Computed values

[r²SCAN ΔSCF] zincblende ZnSe, complex of a zinc vacancy and a chlorine atom occupying a selenium lattice site, charge -1, atom: Se with 3 Zn at 2.38 to 2.40 Å, 2.3 Å from the defect (remark: such values missed their lab check, which had only other elements): Se 3d XPS chemical shift relative to the defect-free host = -1.04 eV, initial-state term of ΔEB(Se 3d) (defective minus perfect crystal) = -1.07 eV, core-hole screening component of the selenium 3d XPS chemical shift vs. the defect-free crystal = 0.03 eV
[r²SCAN on r²SCAN+rVV10 geometries] surface-hydroxylated m-ZrO₂(-111) (4.5 OH_br/nm²), Hf atom (in Cl2Hf; bonded to 2 Cl, and to 4 O of the surface) of the adsorbed product of the step O-H* + O-HfCl3* → (O)2HfCl2* + HCl (earlier: HfCl4 binds at O-H and loses Cl as HCl), coverage 0.75 per nm² (remark: the product may have lower forms): Bader atomic charge q(Hf) in the electronic ground state = 2.51 e, Bader charge on Hf in the core-hole state, including the charge of the hole = 2.60 e, Bader electrons gained by the adsorbate upon core-hole creation (overestimates the charge transfer) = 0.58
[PBEsol ΔSCF on r²SCAN+rVV10 geometries] (NH₂ + H)/Si(100)-(2×1) (one pair per dimer, all NH₂ on one side of the row), surface N atom (bonded to 2 H and Si, and to Si of the adsorbate; 0.1 Å above the adsorbate-free surface's top heavy atom) beside intact adsorbed SiF4, coverage 0.85 per nm² (remark: its lab check passed, but had no case like this): EB(N 1s) (adsorbate-free surface E_vac = 0, calibrated to one experimental line) = 403.78 eV
[DD-r²SCAN] beta-Ga2O3 (C2/m), Be on Ga's site next to Fe on Ga's site, in its lowest form at each charge (remark: the supercell may bias an open shell's anisotropy; not checked against measurements): algebraically smallest eigenvalue of Pij, the elastic dipole tensor, in the +1 charge state with EF at the valence-band edge (positive if the crystal expands) = -15.3 eV, intermediate principal component of the defect elastic dipole in charge state +1, Fermi energy at the valence-band maximum, positive for a defect that expands the host = -11.8 eV, maximum principal elastic dipole, charge +1, EF − E_VBM = 0 (positive for expansion) = -1.6 eV
[r²SCAN+rVV10] Ge(111), with one F on each top Ge atom, etch step (*Ge)3GeF + Cl2(g) → (*Ge)2GeClF + *GeCl (Cl2 breaking the Ge-Ge back bond), 1.25 nm² cell (remark: not checked against measurements): E_rxn at the lowest-energy site found, separated reactants → product = -0.66 eV
[DFT-HSE06] HfZrO4 (Pc), S on O's site, polar orthorhombic phase, Hf and Zr in alternate (001) planes, charge +3, spin 1/2, on the O site with 2 Hf and 1 Zr at a mean 2.11 Å, about C1 symmetry, nucleus: O with 1 S at 1.64 Å, 2 Hf at 2.22 to 2.31 Å and 1 Zr at 2.53 Å, 1.64 Å from the atom with the most spin (remark: this charge is never the stable one): oxygen-17 hyperfine interaction tensor eigenvalue closest to zero = -0.43 MHz, intermediate-magnitude principal value of the ¹⁷O hyperfine tensor = 3.53 MHz, ¹⁷O principal hyperfine coupling constant (largest in magnitude) = -28.1 MHz, core spin-polarisation contribution to A_iso(¹⁷O) = 5.74 MHz
[r²SCAN+rVV10] shorted FeCAP made of (001)-oriented Pca21 Hf₀.₅Zr₀.₅O₂ and W(110) electrodes, 8 cation planes thick, ordered alloy, bcc W strained to fit the film, abrupt single-domain model, polarization counted from cubic fluorite, polarized from bottom to top, with one added O atom between cation planes 5 and 6 from the bottom, one per 79 Å², neutral cell (remark: not checked against measurements; includes a change in the film far from the defect): energy to add one O relative to O₂ at 0 K, uncorrected = -1.14 eV
[LDA on r²SCAN+rVV10 geometries] shorted FeCAP made of (111)-oriented Pca21 Hf₀.₅Zr₀.₅O₂ and Ru(0001) electrodes, 6 cation planes thick, ordered alloy, hcp Ru strained to fit the film, abrupt single-domain model, polarization counted from cubic fluorite, with Hf in place of all the outermost cations at its top interface, at the top electrode (remark: the same calculation in r2SCAN+rVV10 missed its lab check; includes any change in the interface's bonding): change in electron Schottky barrier height on polarization reversal (P away from minus toward the electrode) = -0.15 eV
[r²SCAN+rVV10] GaAs(110) with 1 ML OH atop surface Ga and 1 ML H atop surface As (one per site), band of the O-H stretch of OH bonded to Ga (5 modes per cell) at the reacting site before the step O-H* + MoO2Cl2 → O-MoO2Cl* + HCl, 1.4 nm² cell: intensity-weighted mean harmonic frequency = 3777 cm⁻¹, anharmonicity-corrected wavenumber (Morse model) = 3590 cm⁻¹, harmonic frequency ω of the deuterated analog (D for H) = 2750 cm⁻¹
[rev-vdW-DF2] AlH(MeCp) adsorbed on Al-terminated D023-ZrAl3(110): shortest bond between an Al atom of the adsorbate and an Al atom of the surface = 2.64 Å, shortest Al–Zr bond length between adsorbate and surface = 2.69 Å, shortest H–Al bond length between adsorbate and surface = 1.77 Å, max. C-C bond length (adsorbate) = 1.49 Å, maximum Al-C bond length within the adsorbate = 2.47 Å, length of the Al–H bond in the adsorbed state = 1.81 Å
[r²SCAN+rVV10 + harmonic transition-state theory on rescaled rev-vdW-DF2 geometries and vibrations] inward diffusion of B on Ni-terminated δ-Ni₂Si (100), axes b < a < c, 1.9 B atoms/nm², from its most stable site on the surface to that up to 2.15 Å deep (remark: not checked against measurements): log₁₀[k(200 °C)/s⁻¹] = 3.8, log₁₀[k(300 °C)/s⁻¹] = 5.3, log₁₀[k(400 °C)/s⁻¹] = 6.4
[DFT-r2SCAN] NiSi (Pnma), Ge-C pair (Ge on Si's site and C off-centre on a vacant Ni site), MnP type structure, 96-site supercell: Ge–C distance in the lowest-energy configuration found = 3.04 Å
[transition-state theory on RPBE] single Co atom adsorbed on the Ni(111) surface at a biaxial tensile strain of 1.5% (remark: not checked against measurements): jump rate per path along the easiest diffusion direction at 25 °C = 4.7e+10 s⁻¹, jump rate per path along the easiest diffusion direction at 100 °C = 1e+11 s⁻¹
[RPBE//r²SCAN+rVV10] S-covered 4H-SiC(11-20) (bare starting surface, 3.7 S nm⁻²), removal of one surface atom as CS2(g), 1.07 nm² cell (remark: not checked against measurements; an upper bound): removal energy of the most easily removed site found, with surface species providing any ligands = 4.09 eV
[HSE06 ΔSCF on r²SCAN+rVV10 geometries] hydroxylated wurtzite ZnO(10-10), with 3.0 terminal OH, 3.0 bridging OH and 3.0 H2O per nm², C atom (in C9H24HfN3; bonded to 2 H, N and C; one of 3 alike) of the adsorbed product of the step O-H* + Hf(NEtMe)4 → O-Hf(NEtMe)3* + HNEtMe, coverage 0.75 per nm² (remark: its lab check passed, but had no case like this; the product may have lower forms): EB(C 1s) (adsorbate-free surface E_vac = 0, calibrated to one experimental line) = 290.16 eV
[DD-PBE0 on HSE06 geometries] rutile SnO₂, complex of a tantalum atom occupying a tin lattice site and a gallium atom occupying a tin lattice site, charge +1, spin 1/2, about Cs symmetry, nucleus: Ga with 5 O at 1.94 to 2.16 Å, part of the defect, 2.16 Å from the atom with the most spin (remark: the isotropic part lacks core polarization): ⁶⁹Ga isotropic hyperfine coupling = -34.7 MHz, Ga-69 dipolar hyperfine constant A_dip (A∥ = A_iso + 2A_dip) = 0.80 MHz
[transition-state theory on rev-vdW-DF2//r²SCAN+rVV10] bare InP(110), reaction H2O → OH* + H* (dissociative adsorption), 1.47 nm² cell (remark: r2SCAN+rVV10 missed its lab check on barriers): log10 of the gas-surface reaction rate in s⁻¹ per free site at a reactant gas pressure of 1 Torr and 100 °C = -3.3, log10 of the gas-surface reaction rate in s⁻¹ per free site at a reactant gas pressure of 1 Torr and 200 °C = -2.1, log10 of the gas-surface reaction rate in s⁻¹ per free site at a reactant gas pressure of 1 Torr and 300 °C = -1.4, log10 of the gas-surface reaction rate in s⁻¹ per free site at a reactant gas pressure of 1 Torr and 400 °C = -0.8, log10 of the surface reaction rate constant in s⁻¹, starting from the adsorbed state, at 100 °C = -3.2, log10 of the surface reaction rate constant in s⁻¹, starting from the adsorbed state, at 200 °C = 0.1
[PBEsol + Landauer transport] N-doped Σ3 (111)[1-10] coherent twin grain boundary of fcc Ir, interstitial, 1.3 solute atoms per nm² (remark: the same calculation in r2SCAN missed its lab check on pure metals' clean boundaries; may not be converged): solute-induced increase in specific grain boundary resistance = 0.0758 fΩ m², AR = 0.172 fΩ m², average probability of electron reflection = 24.8 %, area-normalised Landauer conductance, G/A = 1.439 ×10¹⁵ S/m²
[HSE06 on r²SCAN geometries] In₂O₃ with an amorphous structure, O atom (bonded to 4 In; to 3 In without the defect; 2.68 Å from the defect) at interstitial H (charge -1; as a hydroxyl; nearest metals In at 2.5 Å, In at 2.6 Å, In at 2.8 Å, In at 2.8 Å and In at 3.0 Å) (remark: such values missed their lab check; a learned potential made the glass; it may ionize in a larger cell; metals trap two of the electrons, and in HSE06 such forms are almost never as stable as charge +1; includes a lasting rearrangement of the glass): C_Q (e²qQ/h) of ¹⁷O = 2.30 MHz
[PBEsol ΔSCF on r²SCAN+rVV10 geometries] bare Cu(100) surface, surface Cu atom (bonded to 8 Cu, and to C of the adsorbate; 0.1 Å above the adsorbate-free surface's top heavy atom; one of 3 alike) beside intact adsorbed Ru(EtCp)2, coverage 0.99 per nm² (remark: its lab check passed, but had no case like this; partly dissociated, with a bond stretched by over 18%): Cu 2p3/2 core-level binding energy relative to EF (calibrated against one experimental peak) = 932.65 eV, XPS chemical shift of Cu 2p3/2 from the substrate component = -0.17 eV
[r²SCAN+rVV10] α-cristobalite SiO₂(101) with a single-silanol density of 4.9 nm⁻², band of the O-H stretch of OH bonded to Si (one mode per cell) at the reacting site before the step Zr-O-H* + HfCl4 → Zr-O-HfCl3* + HCl (earlier: ZrCl4 binds at O-H and loses Cl as HCl, then H2O replaces the grafted group's Cl with OH, releasing HCl (three times)), 1.6 nm² cell (remark: not checked against measurements): infrared intensity per cell for polarization perpendicular to the surface = 6.9 km/mol
[r²SCAN+rVV10 on rescaled r²SCAN geometries] V₂N (P-31m), O trapped at a vacancy of N, the lowest of the inequivalent N sites (remark: not checked against measurements; includes the vacancy's move to another kind of site): log₁₀(N_vac/N_host) for a trapped O fraction of 0.5 at T = 100 °C = -28.6, log₁₀(N_vac/N_host) for a trapped O fraction of 0.5 at T = 400 °C = -15.8, log₁₀(N_vac/N_host) for a trapped O fraction of 0.5 at T = 800 °C = -9.8
[harmonic transition-state theory on r²SCAN+rVV10//rev-vdW-DF2] HI(ads) → H(ads) + I(ads) over Ru(0001) at 5.9 nm⁻² C₂H₅ precoverage, 1.02 nm² cell (remark: the same calculation in rev-vdW-DF2 missed its lab check on clean surfaces' barriers; the barrier may be too low, as DFT didn't follow the whole path): log10(kf/s⁻¹) at 200 °C = 12.0, log10(kf/s⁻¹) at 300 °C = 12.0, log10(kf/s⁻¹) at 400 °C = 12.0, common logarithm of the rate constant of the back reaction in s⁻¹ per site, at 300 °C and unit coverages = -7.1, log10 of the reactive sticking coefficient at 300 °C, neglecting site blocking by the layer = -0.6
[r²SCAN with a full core hole] a-InGaZnO (In:Ga:Zn = 2:2:1), O atom (neighbours Ga at 1.79 Å (which has 4 O), In at 2.16 Å (5 O), In at 2.21 Å (5 O)), defect-free, quenched sample 5, 1 eV broadening, energy scale calibrated to ZnO's measured peak (remark: such values missed their lab check; a learned potential made the glass): O K-edge XANES onset energy at σ = 0.25 Mb = 531.71 eV, normalized first moment of the O K-edge XAS spectrum over 528–548 eV = 538.36 eV, O K-edge XAS peak position (1st of 3 peaks) = 533.3 eV, O K-edge photoabsorption peak location (no. 2 of 3) = 536.0 eV, hν at O K-edge XAS peak 3 of 3 = 539.1 eV